a Si dangling bond (backed by two N and one O) near the interface of Si2N2O on Si(001), 3.4 Å into the amorphous Si2N2O from interface 2, total charge 0, reaction: Si-H → bare Si + H on a nearby anion by HSE06 + transition-state theory with a kT/h prefactor (remark: one path at one site in one model; a route with other bond changes is lower; not checked against measurements) => common logarithm of the forward rate coefficient in s⁻¹, with zero-point correction, at 125 °C -24.1, common logarithm of the forward rate coefficient in s⁻¹, with zero-point correction, at 400 °C -8.8, log10 of the ZPE-corrected reverse rate constant in s⁻¹ at 125 °C 9.0, log10 of the ZPE-corrected reverse rate constant in s⁻¹ at 400 °C 10.8
a C dangling bond (backed by three C, a C on a Si site of the top layer) near the interface of SiO2 on the polar faces of 4H-SiC (model 4), 0.9 Å into the 4H-SiC from interface 1, the Si face, (0001), of 4H-SiC against SiO2, total charge 0, reaction: C• + H2 → C-H + H by HISS + transition-state theory with a kT/h prefactor (remark: one path at one site in one model; the same calculation in HSE06 missed its lab check) => common logarithm of the forward rate coefficient in s⁻¹, with zero-point correction, at 125 °C 6.3, common logarithm of the forward rate coefficient in s⁻¹, with zero-point correction, at 400 °C 9.2, log10 of the ZPE-corrected reverse rate constant in s⁻¹ at 125 °C 10.7, log10 of the ZPE-corrected reverse rate constant in s⁻¹ at 400 °C 11.8